Simulation summary

According to AMSET (on HSE06's bands), monoclinic SrYAgS<sub>3</sub> (C2/m, No. 12) has an electron mobility in the photodiode of 37.7 cm²/(V s) and a hole mobility in the photodiode of 17.2 cm²/(V s).

According to AMSET (on r2SCAN's bands), tetragonal Ce<sub>3</sub>GeO<sub>8</sub> (I-42m, No. 121) has an electron mobility in the photodiode of 0.2 cm²/(V s) and a hole mobility in the photodiode of 7.4 cm²/(V s).

At the AMSET (on r2SCAN's bands) level, monoclinic KBiO<sub>2</sub> (C2/c, No. 15) shows an electron mobility in the photodiode of 21.0 cm²/(V s) and a hole mobility in the photodiode of 6.0 cm²/(V s).

According to a device simulation on DFT inputs, Ca2HfO4 (Pbca) (wavelength: 193, thickness: 2000, diameter: 50, bias: 3, gap: HSE06, bands: semilocal, electron mobility: 50) (remark: with an input set by hand) has an electron mobility in the photodiode of 50.0 cm²/(V s).

According to AMSET (on HSE06's bands), Au2SbS2 (C2/m) has an electron mobility in the photodiode of 109.0 cm²/(V s) and a hole mobility in the photodiode of 28.5 cm²/(V s).

According to AMSET (on r2SCAN's bands), tetragonal BaO<sub>2</sub> (I4/mmm, No. 139) has an electron mobility in the photodiode of 19.4 cm²/(V s) and a hole mobility in the photodiode of 1.4 cm²/(V s).

According to AMSET (on r2SCAN's bands), monoclinic Cd<sub>2</sub>Sn<sub>3</sub>O<sub>8</sub> (C2/m, No. 12) (wavelength: 332, thickness: 2000, diameter: 80, bias: 5, gap: HSE06, bands: semilocal) has an electron mobility in the photodiode of 161.8 cm²/(V s) and a hole mobility in the photodiode of 5.4 cm²/(V s).

At the AMSET (on r2SCAN's bands) level, trigonal AgAlS<sub>2</sub> (P3m1, No. 156) shows an electron mobility in the photodiode of 57.1 cm²/(V s) and a hole mobility in the photodiode of 7.4 cm²/(V s).

At the AMSET (on r2SCAN's bands) level, calcite-type ScBO<sub>3</sub> (wavelength: 150, thickness: 2000, diameter: 50, bias: 3, gap: HSE06, bands: semilocal) shows an electron mobility in the photodiode of 13.6 cm²/(V s) and a hole mobility in the photodiode of 5.1 cm²/(V s).

According to AMSET (on r2SCAN's bands), anticotunnite Rb<sub>2</sub>S (wavelength: 266, thickness: 1000, diameter: 30, bias: 2, gap: G0W0, bands: semilocal) has an electron mobility in the photodiode of 25.8 cm²/(V s) and a hole mobility in the photodiode of 1.0 cm²/(V s).

At the AMSET (on r2SCAN's bands) level, SiAsSe (Pnna) shows an electron mobility in the photodiode of 17.0 cm²/(V s) and a hole mobility in the photodiode of 9.8 cm²/(V s).

According to AMSET (on r2SCAN's bands), LaTeI (Pmmn) has an electron mobility in the photodiode of 2.1 cm²/(V s) and a hole mobility in the photodiode of 16.2 cm²/(V s).